Calculated properties

With r2SCAN+SOC, we obtain for Pd_{Bi}× (5-fold site) in Sr2Pd4GeBi3 [No. 115] (30 atoms per supercell, pure elements as reference) (remark: doubtful: it includes the strain energy of another functional's geometry) a ΔEf of 1.4 eV.
Calculations on Sc3CoAg2 [No. 65] with SevenNet-l3i5 (machine-learned potential) yield an E_f of -0.3 eV/atom.
Calculations on Pd_{Ir} in Y4RuIr [No. 15] (1 of 4 replaced) with MS0 yield a density of states N(E) averaged over approximately EF ± 0.4 eV of 0.821 states/eV per atom.
Calculations on Ag_{Ti} in Ti2GaN [No. 194] (1 of 16 replaced) with HSE06 yield a density of states N(E) averaged over approximately EF ± 0.4 eV of 0.283 states/eV per atom.
With HISS, we obtain for V_{Zn}× in Y3Zn4Ga4 [No. 12] (supercell of 33 atoms) a density of states N(E) averaged over approximately EF ± 0.4 eV of 0.267 states/eV per atom.
Calculations on the (110) surface of NaCuC2 [P4/mmm] (13.1 Å film) with r2SCAN yield a valence band maximum below the vacuum level of 5.2 eV.
With HISS, we obtain for a (11-20) slab of In3GaPSb3 [No. 160] (8.8 Å thick film) a calculated band gap of 1.6 eV.
With DD-r2SCANH+SOC, we obtain for As substituting for N (site 2 of 8) in Zn3In2Ge3N8 [Pm] (1 in 16) a calculated largest energy gap near the Fermi level of 1.304 eV and a calculated E_LUMO − E_HOMO of 1.304 eV.
With r2SCAN, we obtain for Pb_{i}× in Pb2HfTiO6 [No. 8] (supercell of 30 atoms) (remark: doubtful: the cell, or its vacuum, may be too small for this result) a largest displacement of a host atom of 1.796 Å.
Calculations on a (010) slab of Cd4SSe3 [No. 12] (3.9 Å thick film) with HSE12s yield a calculated minimum vertical band gap of 1.800 eV.
With r2SCAN+rVV10, we obtain for Ge_{Sn} in Ag2MnSnS4 [No. 82] (1 of 4 replaced) a total magnetization of the cell of 0.000 Bohr magnetons and a maximum local spin moment of 4.282 Bohr magnetons.
Calculations on Pb_{Bi}× (site 2 of 3) in PbBi3Fe3TiO12 [No. 1] (40 atoms per supercell, pure elements as reference) with r2SCAN (remark: not the ground state) yield a ΔEf of 0.6 eV.
Calculations on a (110) slab of CrIrGa2 [No. 225] (6.4 Å thick film) with PBEsol yield an electron work function of 4.8 eV.
With PBEsol, we obtain for a neutral As vacancy (site 5 of 5) in Mo4P3As5 [Cm] (36-atom cell) a density of states N(E) averaged over approximately EF ± 0.4 eV of 0.414 states/eV per atom.
With HSE06, we obtain for V_{Ta}× in TaWMo3N5 [No. 156] (40 atoms per supercell, pure elements as reference) (remark: doubtful: it includes the strain energy of another functional's geometry) a ΔEf of 1.8 eV.
Calculations on Sr3IrO6 [R-3] with r2SCAN (remark: not the ground state; doubtful: two programs disagree under PBEsol) yield a calculated E_LUMO − E_HOMO of 0.775 eV.
Calculations on V_{La}× (next to 4 La and 12 Ni) in La3ScNi8 [No. 8] (supercell of 36 atoms) with N12 yield a density of states N(E) averaged over approximately EF ± 0.4 eV of 0.704 states/eV per atom.
Calculations on CuInSe2 [I-42m] with LDA+U yield a conduction-band effective mass of 0.17 m0. Experiment gives CuInSe2 (I-42d) an electron mass of 0.09 m_e (n-type).
Calculations on Ca2AlCrF10 [No. 2] with PBEsol yield an E_f of -3.5 eV/atom.
With r2SCAN+D4, we obtain for InSbTe3 [No. 10] (remark: doubtful: it includes the strain energy of another functional's geometry) an In2Te3–Sb2Te3 mixing energy (R-3m endmembers as reference) of -3.288 meV atom⁻¹.
Calculations on V_{Al}× (next to 6 Al, 4 Ni and 4 Pt) in Pt3Ni2CuAl6 [No. 65] (24 atoms per supercell, pure elements as reference) with HSE06 (remark: doubtful: it includes the strain energy of another functional's geometry) yield a ΔEf of 2.1 eV.
Calculations on Fe substituting for Pd (site 2 of 2) in Pd2Al [Pnma] (1 in 16) with vdW-DF2 yield a density of states N(E) averaged over approximately EF ± 0.4 eV of 0.415 states/eV per atom, an electron spin polarization in an energy window around EF of -19.95 %, a total magnetization of the cell of 2.952 Bohr magnetons and a maximum local spin moment of 2.780 Bohr magnetons.
Calculations on BiInSe3 [No. 62] with PBEsol yield a volume of 27 Å3/atom.
Calculations on Mg2CdSe2Te [No. 36] with PBEsol yield an E_f of -0.9 eV/atom.
With PBEsol, we obtain for Ca2Nb4Ir3Pt [No. 38] an aggregate shear-wave velocity VS of 2.292 km s⁻¹ and a Debye temperature ΘD from the average sound velocity of 280.7 K.
With r2SCAN+D3(BJ), we obtain for a neutral Al vacancy (site 1 of 2) in AlSeO4F [P-1] (28-atom cell, from the pure elements) a ΔEf of 15.5 eV.
Calculations on C substituting for B (site 1 of 3) in NbW2MoB4 [Amm2] (1 in 12) with r2SCAN yield a unit-cell parameter a of 6.196 Å, a b of 3.191 Å, a cell parameter along the c axis of 8.521 Å, an average distance from the impurity site to the 2 nearest atoms of 1.856 Å and a lattice volume change on a per-atom basis of -0.522 %.
With WC, we obtain for the (001) surface of RuGeSi [P4/nmm] (10.7 Å film) (remark: doubtful: it includes the strain energy of another functional's geometry) a surface energy of 1.2 J m⁻².
Calculations on Ga_{Sn} in Hf4SnC2Bi [No. 187] (1 of 4 replaced) with r2SCAN yield a density of states N(E) averaged over approximately EF ± 0.4 eV of 0.367 states/eV per atom.
With N12, we obtain for a neutral Zn vacancy (4-fold site) in ZnV2O4 [R3m] (28-atom cell, from the pure elements) (remark: doubtful: it includes the strain energy of another functional's geometry) a ΔEf of 1.8 eV.
Calculations on Sn2SSe3 [No. 10] with vdW-DF-C09 (remark: doubtful: it includes the strain energy of another functional's geometry) yield an E_f of -0.4 eV/atom.
Calculations on Cu_{Pt} in CrIrPt2 [No. 123] (1 of 16 replaced) with GAM yield a density of states N(E) averaged over approximately EF ± 0.4 eV of 1.118 states/eV per atom, an electron spin polarization in an energy window around EF of 47.78 %, a total magnetization of the cell of 18.94 Bohr magnetons and a maximum local spin moment of 2.813 Bohr magnetons.